Computed values

At the optPBE-vdW level, CuSnZr in #186 shows a density of states within about 0.2 eV of the Fermi level of 0.392 states/eV per atom.
At the RS-DDH level, As3PSi2Zn2 in #5 shows a computed band gap of 1.68 eV.